DFT results

Compound	Space group	lab value	Theory	Result
Sc2YGe	P21/c	-	DFT-r2SCAN	calculated band gap 0.0 eV
ordered LaSb0.75As0.25	Pm-3m	-	r2SCAN+rVV10	bulk modulus 60 GPa
NbScF7	Imm2	-	r2SCAN+rVV10	net magnetic moment 0.0 μB per atom
MnBi	P4/nmm	MnBi (NiAs type, P63/mmc): density = 9040 kg/m³, or 9.04 g/cm³	r2SCAN+rVV10	density 7.69 g/cm³; energy above competing phases 276 meV/atom; cohesive energy 2.77 eV/atom; states at Fermi level 0.32 per eV per atom
Co4Fe8Y	I4/mmm	-	DFT-r2SCAN	net magnetic moment 2.2 μB per atom
grattarolaite (Fe3O7P)	-	density = 4.06 g/cm³ (single crystal, 298 K, X-ray diffraction)	r2SCAN+U	density 4.03 g/cm³; energy above competing phases 6 meV/atom
NiCu2O3	P-1	-	r2SCAN+U	density 6.51 g/cm³; energy above competing phases 37 meV/atom
PdAl2O4	P21/c	-	r2SCAN+rVV10	density 5.47 g/cm³; energy above competing phases 60 meV/atom; cohesive energy 5.85 eV/atom; states at Fermi level 0.03 per eV per atom